Crystal & Symmetry & Theory & Result & experiment \\
\hline
GdBi$_{3}$O$_{6}$ & P2/c & r2SCAN meta-GGA & atomic volume 18 Å³ per atom & - \\
Rb$_{9}$I$_{7}$ & Immm & r2SCAN+rVV10 & atomic volume 55 Å³ per atom & - \\
PaOCl$_{3}$ & C2/m & an optimally tuned hybrid (PBE-based) & tuned fraction of short-range exact exchange 43.1 %; quadratic spread of the Wannier function used to tune the functional 1.41 Å² & - \\
TlReO$_{4}$ & Cmcm & r2SCAN meta-GGA & density 6.18 g/cm³; decomposition energy ΔE$_{d}$ (compound minus competing phases) 34 meV per atom; atomization energy per atom 5.13 eV atom⁻¹ & TlReO4 (phase not stated): density 6.89 g/cm³ \\
CoAuO$_{2}$ & P6$_{3}$/mmc & r2SCAN+U & density 10.88 g/cm³; decomposition energy ΔE$_{d}$ (compound minus competing phases) -37 meV per atom & - \\
Li$_{6}$Ge$_{2}$O$_{7}$ & P-1 & HSE06 hybrid DFT & calculated band gap 5.2 eV & - \\
half-Heusler ZrRhBi & - & r2SCAN meta-GGA & atomic volume 22 Å³ per atom & - \\
Rb$_{3}$LuI$_{6}$ & C2 & r2SCAN+rVV10 & magnetization M 0.0 Bohr magnetons per atom & - \\
Mn$_{3}$Ni$_{6}$Tl & I4/mmm & r2SCAN+rVV10 & formation energy -0.1 eV atom⁻¹ & - \\
Ra$_{2}$SrWO$_{6}$ & I4/m & GGA-PBEsol & atomic volume 16 Å³ per atom & - \\
BaCdBi$_{2}$ & I4/mmm & r2SCAN+rVV10 & formation energy -0.7 eV atom⁻¹ & - \\
GdMnO$_{4}$ & I4$_{1}$/amd & r2SCAN+U & atomic volume 14 Å³ per atom & - \\
Li$_{2}$PdTl & I4/mmm & r2SCAN meta-GGA & formation energy -0.4 eV atom⁻¹ & - \\
Na3CO2I3 & C2/m & GGA-PBE & formation energy -1.3 eV atom⁻¹ & - \\
KNaF2 & Fd-3m & r2SCAN+rVV10 & magnetization M 0.0 Bohr magnetons per atom & - \\
AlSiSe$_{3}$ & R-3 & DD-RSH-CAM with spin-orbit coupling & calculated band gap 2.9 eV & - \\